Simulation summary

According to r²SCAN, trigonal Nb2LiCS2 (P-3m1) has a calculated density of 5.17 g/cm³, a cohesive energy of the solid of 5.85 eV per atom and a DOS at EF of 0.224 per eV per atom.